According to r2SCAN+U, CoHfO3 (P63cm) has a mass density of 8.22 g cm⁻³ and a decomposition energy (negative if stable) of 24 meV/atom.